DFT results

compound; case; method; remark; Bader charge of the attacked Si [e]; Bader charge of the leaving O [e]
boron-doped amorphous silica (4 B per 15 Si, Si30B8O72 supercell); reaction Si-O + NH3 → Si-NH2 + H-O of one molecule with one Si-O bond, host alone without the guest molecule, one representative 1.61 Å bond in a 144° Si–O–Si linkage, with 4 O ligands on the Si to be attacked and 2 Si on the leaving O; r2SCAN+rVV10; the glass is a bond-switching model; 3.28; -1.63
amorphous Y2Si2O7; reaction Si-O + HF → Si-F + H-O of one molecule with one Si-O bond, at one 1.64 Å bond picked for a low transition state, with the attacked Si bonded to 4 O, and the leaving O to 1 Si and 2 Y at angles of 106° and 147° to the bond, before the molecule comes; r2SCAN+rVV10; a learned potential made the glass; 3.23; -1.55